r²SCAN+rVV10 predicts that non-polar orthorhombic HfO₂ (space group Pbcn) doped with 6.25 cat.% In and charge-balanced by oxygen vacancies on 1.56% of oxygen sites (polar-phase (001) in-plane lattice, ε∥ = -2%, this phase in its lowest-energy epitaxial orientation, single quasirandom Hf₃₀In₂O₆₃ supercell) has a mean atomic charge of In from Bader analysis of 1.99 e, a mean atomic charge of Hf from Bader analysis of 2.73 e and a mean atomic charge of O from Bader analysis of -1.36 e.